Computed values

ordered In0.5Ga0.5O, two-dimensional (2D) nanosheet by HSE06@PBE (remark: doubtful) → conduction band minimum below the vacuum level 5.48 eV
Zr4Se4TeS3, two-dimensional (2D) nanosheet by PBE (remark: doubtful) → conduction band minimum below the vacuum level 5.20 eV
InBi2SbTe6, two-dimensional (2D) nanosheet, in-plane εxx = εyy = +0.5% by PBE (remark: doubtful) → conduction band minimum below the vacuum level 4.87 eV
AlI3, two-dimensional (2D) nanosheet by r2SCAN → conduction band minimum below the vacuum level 3.59 eV
Bi2PbSe4, two-dimensional (2D) nanosheet, uniaxially strained in-plane by +1%, normal to a shortest lattice vector by HSE06@PBE → conduction band minimum below the vacuum level 4.95 eV
GaS, sheet, +1.5% uniaxial strain in its plane, at right angles to a shortest lattice vector by PBEsol → conduction band minimum below the vacuum level 3.83 eV
SnS2, two-dimensional (2D) nanosheet by HSEsol → conduction band minimum below the vacuum level 5.12 eV
ReVTe4, two-dimensional (2D) nanosheet by PBE → conduction band minimum below the vacuum level 4.18 eV
NbTaIn2P4I4, two-dimensional (2D) nanosheet, keeping the In2TaNbP4Br4 lattice by HSE06@PBE (remark: doubtful) → conduction band minimum below the vacuum level 4.89 eV
ordered Zr0.5Ti0.5S3, two-dimensional (2D) nanosheet, in-plane εxx = εyy = +4.5% by PBE (remark: doubtful) → conduction band minimum below the vacuum level 5.04 eV
ordered W0.5Mo0.5Se2, two-dimensional (2D) nanosheet, uniaxially strained in-plane by +0.75%, normal to a shortest lattice vector by PBEsol → conduction band minimum below the vacuum level 3.72 eV
SnPtS4, sheet, -1% biaxial strain in its plane by HSE06@PBE → conduction band minimum below the vacuum level 4.63 eV
ordered Cd0.5Hg0.5Br2, two-dimensional (2D) nanosheet, uniaxially strained in-plane by +1.6%, normal to a shortest lattice vector by PBE+D3(BJ) → conduction band minimum below the vacuum level 4.94 eV
BiSbSTe2, sheet, +1% biaxial strain in its plane by HSE06 → conduction band minimum below the vacuum level 4.51 eV
MgI2, sheet by PBE → conduction band minimum below the vacuum level 2.61 eV
AlGa5Se6, sheet, -1.5% biaxial strain in its plane by PBE (remark: doubtful) → conduction band minimum below the vacuum level 3.57 eV